InGaZnO4 quenched into the amorphous state at 3 K ps⁻¹, O atom (bonded to 2 Ga and 2 Zn; 3.07 Å from the defect) at interstitial H (charge -1; as a hydroxyl; nearest metals Zn at 2.5 Å, Zn at 2.6 Å, Ga at 2.7 Å, Zn at 2.8 Å and Ga at 3.2 Å) | LAK on r2SCAN geometries (remark: such values missed their lab check; a learned potential made the glass; metals trap two of the electrons, and in HSE06 such forms are almost never as stable as charge +1; includes a lasting rearrangement of the glass) | electric quadrupole coupling constant C_Q of the O-17 nucleus: 2.35 MHz
La3GaBr3 in Pm-3m, r2SCAN structure | LAK + Boltzmann transport with a constant relaxation time (remark: the same calculation in r2SCAN missed its lab check on Hall coefficients for a constant mean free path; without dispersion, so weakly bound layers or chains may lie too far apart) | ordinary RH at 295 K (low-field limit, negative if electron-like): -5.12 ×10⁻¹⁰ m³/C
ZrO2:Y (Pca2₁, Y on 6.25% of cation sites, 1.56% of O sites vacant for charge balance), dopants filling adjacent (010) cation planes in turn, no applied stress, Zr30Y2O63 supercell, polarization reversed uniformly by way of the tetragonal phase | r2SCAN+rVV10 | average volume per cation in the transition-state structure: 34.24 Å³ | computed bandgap (at the transition state): 4.03 eV
bare C54-TiSi2(001), reaction [C4H7O]* + Hf(NMe2)4 → NMe2* + [C4H7O]Hf(NMe2)3* (Hf(NMe2)4 = tetrakis(dimethylamido)hafnium) at a full inhibitor layer of butanal (bound by butanal → C4H7O* + H*; 3.8 per nm²), 1.57 nm² cell, gas at 10 Pa | transition-state theory on optB88-vdW//r2SCAN+rVV10 (remark: not checked against measurements; from a constrained structure, not a true saddle; other bonds change too; the product can fall back, so it assumes a further step that takes 1 s; the slab has a lower form; with estimated vibrations) | log10 of the net rate per site in s⁻¹ at 150 °C, for this reaction in the absence of competing ones: -17.2 | log10 of the net rate per site in s⁻¹ at 250 °C, for this reaction in the absence of competing ones: -17.5 | log10 of the net rate per site in s⁻¹ at 350 °C, for this reaction in the absence of competing ones: -17.7
gas-phase dissociation TiEtCl3 → TiEtCl2 + Cl | r2SCAN-D4//ωB97X-D3(BJ) (remark: not checked against measurements) | bond dissociation energy at 0 K: 4.47 eV
Si0.5Ge0.5(100), with OH on each dimer's Si and H on its Ge, on alternate sides of the row, etch step (*Ge)(*GeH)(*Si)Si(OH) + HBr(g) → (*Ge)(*GeH)(*Si)SiBr + H2O(g) (HBr replacing OH), at the Si that starts bonded to O at 1.66, Si at 2.36, Ge at 2.40 and Ge at 2.47 Å, whose 1.66 Å bond breaks, 1.22 nm² cell | transition-state theory on rev-vdW-DF2//r2SCAN+rVV10 (remark: r2SCAN+rVV10 missed its lab check on barriers; one random arrangement of the alloy) | log₁₀[r(1 Torr, 25 °C)/s⁻¹] for reaction from the gas phase (r per free site): -2.0 | log₁₀[r(1 Torr, 250 °C)/s⁻¹] for reaction from the gas phase (r per free site): -0.3 | log₁₀[r(1 Torr, 600 °C)/s⁻¹] for reaction from the gas phase (r per free site): 0.7 | common logarithm of the rate coefficient in s⁻¹ for crossing the barrier from the adsorbed state at 25 °C: 1.1 | common logarithm of the rate coefficient in s⁻¹ for crossing the barrier from the adsorbed state at 250 °C: 5.8 | common logarithm of the rate coefficient in s⁻¹ for crossing the barrier from the adsorbed state at 600 °C: 8.4
amorphous HfO2 film on amorphous InGa3Zn2O8, O atom (bonded to 4 Hf at 2.11 to 2.33 Å; 6.0 Å into the amorphous HfO2 from the interface) in a stack | r2SCAN ΔSCF on HSE06 geometries (remark: atoms' shifts narrowly missed their lab check; one small model of the interface; includes this model's interface dipole) | O 1s binding energy shift relative to the average inside the amorphous InGa3Zn2O8: -1.10 eV
tellurium–iodine neutral-atom pair in isolation, lowest-energy state found, with respect to the isolated atoms | scalar-relativistic ωB97M-V (remark: not checked against measurements) | interaction potential at an internuclear distance of 0.35 Å: 9914.4 eV | interaction potential at an internuclear distance of 0.4 Å: 6962.6 eV | interaction potential at an internuclear distance of 0.45 Å: 5019.0 eV | interaction potential at an internuclear distance of 0.5 Å: 3711.1 eV | interaction potential at an internuclear distance of 0.6 Å: 2084.9 eV | interaction potential at an internuclear distance of 0.7 Å: 1242.4 eV
the reaction CH* → C* + H* on Si-terminated ZrSi2(021) (axes c < a < b) | rev-vdW-DF2 (remark: not checked against measurements) | ΔEr (each adsorbed species calculated separately): 0.10 eV
gaseous PH(OMe)⁺, singlet, cation of: hydrido(methoxo)phosphorus | ωB97X-D3(BJ) | zero-point energy: 1.406 eV | harmonic frequency of the softest vibrational mode: 163 cm-1 | highest harmonic frequency: 3227 cm-1
a shorted capacitor of wurtzite Al0.67Sc0.33N (0001) between Al(111) electrodes, 8 cation planes thick, ordered alloy with zigzag chains of the rarer cation, fcc Al strained to fit the film, abrupt single-domain model, with 2/3 N added for each outermost cation at its top interface, polarized toward the top interface | RPBE on r2SCAN+rVV10 geometries (remark: the same calculation in HSE06 missed its lab check; an electrode reconstructed) | Schottky barrier for electrons ΦBn (P away from the contact): 0.83 eV | electron barrier height for polarization directed toward the interface: 0.85 eV | hole injection barrier at the electrode from which the polarization points away: 2.19 eV | hole Schottky barrier height with polarization pointing toward the interface: 2.17 eV
gaseous SnMe2(OH)2, name: dihydroxodimethyltin | ωB97X-D3(BJ) | net atomic charge of tin in the Hirshfeld scheme: 0.66 e | stockholder (Hirshfeld) charge on each methyl ligand: -0.07 e | net Hirshfeld charge per coordinated OH group: -0.26 e
bare (0001)-oriented α-Al2O3 substrate, ordered monolayer of the phosphonic acid C8H19O3P (R-PO(OH)2 → RPO3H* + H*, R = octyl, H* on a surface anion), surface density 5.11 molecules per nm², 1 in each cell | rev-vdW-DF2 (remark: protons moved, so the layer isn't quite the equation's product; includes a rearrangement of the surface) | total number of gauche linkages in the tails: 0 per cell | mean count of surface attachment bonds: 3 per molecule | mean O_ads–Al_surf bond length: 1.84 Å
gas-phase reaction InHCl2 → InCl2 + H | PBE0-D3(BJ) (remark: not checked against measurements) | DH_298 (bond dissociation enthalpy): 269.5 kJ mol⁻¹ | reaction entropy change at 298 K, 1 bar: 114 J/(mol K)
hydroxylated α-cristobalite SiO2(101) (single silanols, 4.9 OH/nm²), Cl atom (in AlCl; bonded to Al) of reacted AlCl (turned into AlClHO (with OH from the slab, on O and Si)), adsorbate coverage of 0.61 per nm² | r2SCAN on r2SCAN+rVV10 geometries (remark: other products may be lower) | Cl Bader charge (ground state): -0.81 e | QTAIM charge of Cl in the presence of the core hole, including the hole's charge: 0.02 e | increase in the adsorbate's Bader electron population with the core hole (an overestimate of the charge transfer): 0.24
CHNH(ads) → CNH(ads) + H(ads) on HfSi(210) (Si termination, b < c < a setting) | RPBE//rev-vdW-DF2 (remark: not checked against measurements) | ΔEr (each adsorbed species calculated separately): 0.54 eV
P substituting for Se in free-standing monolayer 1T-HfSe2 | r2SCAN+rVV10 (remark: a shallow level, mostly set by the cell's size; depends on the cell's size; one charge is never the lowest in HSE06 (negative U); such values missed their lab check) | ε(0/−) − Ev: 0.20 eV | Ec − ε(0/−): 0.75 eV | Fermi-level position of the 0/-1 charge-state transition, with the vacuum level as zero: -5.70 eV
TiC in #225, Mn diffusing by the vacancy mechanism, substituting for C, as a complex with a vacant C site | RPBE on r2SCAN geometries | local magnetic moment on Mn in the most stable configuration: 1.69 μ_B
gaseous tris(methylcyclopentadienyl)yttrium (Y(MeCp)3), Y atom (bonded to 15 C), free molecule | r2SCAN ΔSCF on r2SCAN+rVV10 geometries (remark: its lab check passed, but lacked some of these elements; its calibration, in a metal, may not carry over; less sure for a transition metal in a compound) | binding energy Eb of the yttrium 3d5/2 level with respect to the vacuum level on a scale anchored to one measured peak: 162.35 eV
SiO2/GaN structure with polar interfaces, O vacancy (charge +2; 3.6 Å into the amorphous SiO2 from the interface at the Ga face (0001) of GaN; nearest its centre are O at 2.3 Å, O at 2.5 Å and Si at 2.5 Å) in a stack | PBEsol on HSE06 geometries (remark: atoms' shifts narrowly missed their lab check; one small model of the interface; atoms move off their sites) | initial-state contribution to the defect-induced O 1s binding-energy shift of an atom 2.8 Å from the defect's center: 1.72 eV | defect-induced initial-state Si 2p binding-energy shift for one atom 2.8 Å from the defect center (lower-valued of 2 site types at that distance): 0.76 eV | defect-induced Si 2p BE shift without final-state effects (one atom 2.8 Å from the defect center, higher signed value of the 2 site types there): 1.92 eV | initial-state contribution to the defect-induced O 1s binding-energy shift of an atom 2.9 Å from the defect's center: 1.61 eV | initial-state contribution to the defect-induced Si 2p binding-energy shift of an atom 2.9 Å from the defect's center: 1.34 eV | initial-state contribution to the defect-induced O 1s binding-energy shift of an atom 3.1 Å from the defect's center: 1.53 eV
Al-doped wurtzite Ga0.75Sc0.25N with Al on 25% of cation sites, zero stress, one Ga24Sc12Al12N48 special quasirandom structure (SQS) | r2SCAN+rVV10 (remark: this method missed its lab check) | in-plane optical dielectric constant (perpendicular to c): 5.36 | high-frequency relative permittivity ε∞ along c: 5.53
H interstitial close to the Si(001)/Si4O5N2 interface, site in a-Si4O5N2 at 4.3 Å from interface no. 1, bound to 1 N in the +1 state and to 1 Si in the -1 state | HISS (remark: one site in one model; one charge is only metastable; the same calculation in HSE06 missed its lab check) | ε(+1/0) − E_VBM, Si: 1.87 eV | ε(0/-1) − E_VBM, Si: -0.20 eV
the reaction SiF3I* → SiF2I* + F* on Si-terminated CoSi2(111) | harmonic transition-state theory on RPBE//rev-vdW-DF2 (remark: a lower path, on which other bonds change too, may exist; the reactant is unbound in this method, so this means little) | log₁₀ of the forward rate constant kf (s⁻¹) at 200 °C: -1.9 | log₁₀ of the forward rate constant kf (s⁻¹) at 300 °C: 0.5 | log₁₀ of the forward rate constant kf (s⁻¹) at 400 °C: 2.3
methylated silica glass (SiCOH) with equal numbers of methyl groups and Si atoms (simulation cell Si22C22O33H66), one H2 molecule, at one supercell's bottleneck, with a closest H–H contact of 2.26 Å and its centre 2.13 Å from the nearest atom of the empty host | PBE0-D3(BJ) on r2SCAN+rVV10 geometries (remark: not checked against measurements; the glass is a bond-switching model) | energy barrier for permeation from the gas phase to the highest saddle point on the most favourable path through the glass: 0.11 eV | migration barrier from the lowest-energy site to the highest saddle point on the most favorable path through the glass: 0.24 eV
one Na atom on free-standing pristine monolayer 1T-HfSe2 | HSE06+rVV10 on r2SCAN+rVV10 geometries (remark: the same calculation in r2SCAN+rVV10 missed its lab check) | E_bind at the most favourable binding site, free-atom reference, positive when bound: 2.16 eV
Mo in Im-3m, Ir on Mo's site | r²SCAN | ΔV_rel, 216-site supercell: -1.4 Å³ | shortest defect–Mo distance: 2.76 Å | Bader charge on the Ir point-defect atom: -1.38 e
amorphous In-Ga mixed oxide with a molar In-to-Ga ratio of 3:1, In atom (with a share of the trapped electrons; neighbours O at 2.11, 2.12, 2.17 and 2.19 Å; nearest metal Ga at 2.91 Å; 2.16 Å from the defect) at an O vacancy (charge 0; the missing O was bonded to 2 In and 1 Ga; nearest metals Ga at 1.6 Å, In at 2.2 Å, In at 2.6 Å, Ga at 3.0 Å and In at 3.6 Å) | HSE06 ΔSCF on r2SCAN geometries (remark: not checked against measurements; a learned potential made the glass) | In 3d BE shift vs. mean In BE of the defect-free film: -0.42 eV
amorphous indium gallium zinc oxide with an atomic ratio of In:Ga:Zn = 1:1:4, Zn atom (bonded to 4 O; 2.33 Å from the defect) at interstitial H (charge -1; as a hydroxyl; nearest metals Zn at 2.2 Å, Zn at 2.3 Å, In at 2.5 Å, Zn at 2.7 Å and Zn at 2.9 Å) | HSE06 on r2SCAN geometries (remark: such values missed their lab check; a learned potential made the glass; metals trap two of the electrons, and in HSE06 such forms are almost never as stable as charge +1; includes a lasting rearrangement of the glass) | ⁶⁷Zn quadrupole coupling constant (C_Q): 25.9 MHz
w-AlN, C substituting for Al (C_Al), charge +2, spin 1/2, about Cs symmetry, nucleus: N with 3 Al at 1.88 to 1.90 Å, with the most spin | PBEsol on HSE06 geometries | ¹⁴N isotropic hyperfine coupling constant: 18.5 MHz | ¹⁴N anisotropic hyperfine constant b (A∥ = a + 2b): 32.4 MHz | quadrupolar coupling constant CQ for nitrogen-14: 5.07 MHz | Voronoi atomic spin population ρ: 0.719 electrons
Ta(NtBu)(NMe2)3 adsorbed on bare Cu(111), molecular adsorbate, areal density 0.67 nm⁻² | rev-vdW-DF2 | shortest adsorbate–surface Ta–Cu distance: 2.89 Å
alpha-GaN, Na substituting for Ga (Na_Ga), charge 0, spin 1, about Cs symmetry, nucleus: Ga with 4 N at 1.93 to 1.96 Å, 1.96 Å from the atom with the most spin, mean of 2 alike | DD-PBE0 on HSE06 geometries | e²qQ/h for ⁶⁹Ga: 15.3 MHz | Voronoi atomic spin population ρ: -0.004 electrons
bare W(110) surface, reaction [C2H3O2]* + Ru(EtCp)2 → EtCp* + [C2H3O2]Ru(EtCp)* (Ru(EtCp)2 = bis(ethylcyclopentadienyl)ruthenium) at a full inhibitor layer of acetic acid (bound by AcOH → C2H3O2* + ½ H2; 7.4 per nm²), less one molecule per cell,, 1.48 nm² supercell, gas pressure 10 Pa | transition-state theory on r2SCAN+rVV10 (remark: not checked against measurements; from a constrained structure, not a true saddle; with estimated vibrations) | log10 of the prefactor of the reaction from the adsorbed state in s⁻¹ at 250 °C: 12.6 | log10(k/s⁻¹) from the adsorbed state at 250 °C: -49.7